Calculated properties

| Crystal | Symmetry | Functional | Result |
|---|---|---|---|
| La2MnCo3Ge4 | C222, No. 21 | PET-OMat-S (machine-learned potential) | polycrystalline shear modulus in the Voigt-Reuss-Hill approximation 46.04 GPa; isotropic Young's modulus in the Voigt–Reuss–Hill (VRH) scheme 117.2 GPa; highest zone-center phonon frequency of the computed cell 276.6 1/cm; Poisson's ratio (Hill) 0.272; polycrystalline longitudinal elastic wave velocity vl 4.410 km s⁻¹; polycrystalline shear wave velocity 2.467 km s⁻¹ |
| ScTlSe2 | P6_3/mmc, No. 194 | r2SCAN | volume per atom 26 Å³ per atom |